DFT results

| formula | system | functional | remark | ¹¹⁵In C_Q [MHz] |
|---|---|---|---|---|
| low-density a-InGaZnO₄ (ρ = 5.24 g/cm³) | In atom (bonded to 6 O; to 5 O without the defect; 1.99 Å from the defect) at an O vacancy (charge +2; the missing O was bonded to 2 In and 1 Zn; nearest metals In at 2.0 Å, In at 2.1 Å, Zn at 2.3 Å, Ga at 3.1 Å and Zn at 3.2 Å) | HSE06 on r2SCAN geometries | such values missed their lab check, which had only other elements; a learned potential made the glass; includes a lasting rearrangement of the glass | 360 |